Calculated properties

| formula | case | functional | remark | energy of solution of rock-salt SrO with formation of monoclinic ZrO2 [eV per Sr] |
|---|---|---|---|---|
| vacuum-separated ZrO2 (-111) slab containing 6 cation layers and constructed from the monoclinic structure (space group P21/c) | adsorbate 2 H2O on each face, 1 Sr on Zr site(s) and 1 O vacancy per 44 Å² surface cell, dopants in the outermost cation layer | PBEsol on r2SCAN+rVV10 geometries | not checked against measurements; includes a lasting rearrangement of the host | -0.531 |